Computed values

Compound & Symmetry & Functional & Volume per atom [Å^3/atom] \\
\hline
Ti$_{2}$WP$_{2}$ & P4/mbm, no. 127 & r²SCAN & 14.1 \\
CoCu$_{3}$In$_{6}$ & P3m1, no. 156 & PBEsol & 18.2 \\
ordered RuPdSb$_{0.25}$As$_{0.75}$ & P$\bar{4}$3m, no. 215 & r²SCAN+SOC & 16.5 \\
YAgAl & P$\bar{6}$2m, no. 189 & r²SCAN & 21.2 \\